Calculated properties

orthorhombic AuCrS₃Sn (space group Cmcm) by r²SCAN → 11 component of the elastic stiffness tensor in Voigt notation 102 GPa, 12 component of the elastic stiffness tensor in Voigt notation 39.0 GPa, 13 component of the elastic stiffness tensor in Voigt notation 25.3 GPa, 22 component of the elastic stiffness tensor in Voigt notation 79.1 GPa, 23 component of the elastic stiffness tensor in Voigt notation 53.8 GPa, 33 component of the elastic stiffness tensor in Voigt notation 172 GPa
hexagonal NaSbSr (space group P6̄2m) by r²SCAN+rVV10 → 11 component of the elastic stiffness tensor in Voigt notation 59.4 GPa, 12 component of the elastic stiffness tensor in Voigt notation 14.9 GPa, 13 component of the elastic stiffness tensor in Voigt notation 18.8 GPa, 33 component of the elastic stiffness tensor in Voigt notation 71.8 GPa, 44 component of the elastic stiffness tensor in Voigt notation 28.1 GPa
YMg5Pt2 (space group Immm) by r²SCAN → 11 component of the elastic stiffness tensor in Voigt notation 86.8 GPa, 12 component of the elastic stiffness tensor in Voigt notation 49.4 GPa, 13 component of the elastic stiffness tensor in Voigt notation 67.9 GPa, 22 component of the elastic stiffness tensor in Voigt notation 125 GPa, 23 component of the elastic stiffness tensor in Voigt notation 39.6 GPa, 33 component of the elastic stiffness tensor in Voigt notation 114 GPa
monoclinic Ca₄Cu₂Mg₃ (space group C2/m) by r²SCAN → 44 component of the elastic stiffness tensor in Voigt notation 13.3 GPa, 55 component of the elastic stiffness tensor in Voigt notation 14.6 GPa, 66 component of the elastic stiffness tensor in Voigt notation 30.8 GPa, 15 component of the elastic stiffness tensor in Voigt notation 3.2 GPa, 25 component of the elastic stiffness tensor in Voigt notation 0.4 GPa, 35 component of the elastic stiffness tensor in Voigt notation -2.0 GPa